## IrNiMn2 (space group I-4m2)
DFT (r2SCAN) results
average net Bader charge per Mn atom: 0.70 e
average net Bader charge per Ni atom: -0.21 e
average net Bader charge per Ir atom: -1.20 e

## Zn2TiF8 (space group C2/m)
r2SCAN shifted to the HSE06 gap results
E_onset (direct absorption, α = 1/μm): 5.94 eV
calculated offset of the absorption onset above the band gap: 0.17 eV
E_onset (direct absorption, α = 10/μm): 6.34 eV
absorption coefficient at 589 nm from direct transitions: 0.00 per μm
ideal PCE at 0.5 μm absorber thickness (direct transitions only): 0.0 %

## Ga3Ni4Mn (space group R-3m)
DFT (r2SCAN) results
density of electronic states at εF: 0.44 per eV per atom

## Sr2MgSi2O7 (space group P21/c)
DFT (r2SCAN) results
EFG Vzz (Mg): -1.99 ×10²¹ V/m²
(Vxx − Vyy)/Vzz at the Mg site: 0.39
modulus of the magnesium nuclear quadrupole coupling e²Qq/h: 9.56 MHz
highest pure quadrupole resonance frequency of magnesium: 2.79 MHz

## HfMnIr2 (space group Fm-3m)
DFT (r2SCAN) results
total magnetic moment per atom: 1.2 μB per atom

## Ag4LiNa3F8 (space group C2/m)
DFT (r2SCAN) results
closest Li–F contact distance: 2.08 Å
closest Na–F contact distance: 2.23 Å
closest Ag–F contact distance: 2.45 Å

## RuCaLi2F8 (space group Cmmm)
DFT (r2SCAN) results
closest Ru–F contact distance: 1.87 Å
closest Li–F contact distance: 1.89 Å
closest Ca–F contact distance: 2.18 Å

## C2H6N8O3Pb (space group P21/c)
r2SCAN+rVV10 results
E above hull: 206 meV per atom
E_coh: 4.32 eV atom⁻¹
mass per unit volume: 3.19 g/cc
spin-orbit-corrected formation energy per atom: -0.329 eV atom⁻¹